compound, case, functional, remark, defect-induced initial-state Si 2p CLS of a single atom at 3.8 Å from the centre of the defect [eV], defect-induced initial-state C 1s CLS of a single atom at 3.8 Å from the centre of the defect [eV]
SiO2 on the {0001} faces of 4H-SiC, "O vacancy (charge +2; 2.7 Å into the amorphous SiO2 from the interface at the Si face (0001) of 4H-SiC; nearest its centre are Si at 1.3 Å, Si at 1.4 Å and O at 2.3 Å) in a stack", PBEsol on HSE06 geometries, atoms' shifts narrowly missed their lab check; one small model of the interface, 0.76, 2.14